Computed values

## Pd2BiO4 [P-1], Pt substituting for Pd (site 3 of 4), 1 in 8
PBEsol results
energy of substitution: 0.15 eV

## ordered Sn0.375Si0.625 [P-4m2, no. 115], aluminum on the tin site (site 2 of 2), sublattice concentration 1/12
PBEsol results
energy of substitution: 0.17 eV

## 4Hb-TaS2 [P63/mmc], Ca substituting for Ta (site 1 of 2), 1 in 12
HSE06+D3(BJ) results
energy of substitution: 0.52 eV

## Hf3PTe3 [P21/m, no. 11], selenium on the tellurium site (4-fold site), sublattice concentration 1/12
r2SCAN+D3(BJ)-ATM+SOC results
remark: doubtful: it includes the strain energy of another functional's geometry
energy of substitution: -0.78 eV

## ordered CaZn2Ge0.5Si1.5 [C222, no. 21], indium on the silicon site (5-fold site), sublattice concentration 1/9
PBEsol results
energy of substitution: 0.54 eV

## D019 MoCo3 [P63/mmc], As substituting for Mo, 1 in 6
SevenNet-0 (machine-learned potential) results
energy of substitution: 0.60 eV

## Ag2ZnI4 (silver tetraiodozincate) [Pmn21, no. 31], cadmium on the zinc site, sublattice concentration 1/4
PBEsol results
energy of substitution: 0.03 eV

## L10 titanium aluminide, copper on the titanium site, sublattice concentration 1/16
PBEsol results
energy of substitution: 0.75 eV

## Sr2RhPtN [P4/mmm], P substituting for N, 1 in 6
PBEsol results
energy of substitution: 1.53 eV

## Ca2MgCu3Sn4 [C222], Ni substituting for Cu (8-fold site), 1 in 9
HSE06 results
energy of substitution: 0.13 eV

## YCu2BiO2Se2 [P4mm, no. 99], lanthanum on the yttrium site, sublattice concentration 1/4
r2SCAN results
energy of substitution: -0.04 eV

## Hf2ZrSe2Te4 [P3m1, no. 156], antimony on the selenium site (next to 3 Zr), sublattice concentration 1/8
HSE06+D3(BJ) results
remark: doubtful: it includes the strain energy of another functional's geometry
energy of substitution: 2.32 eV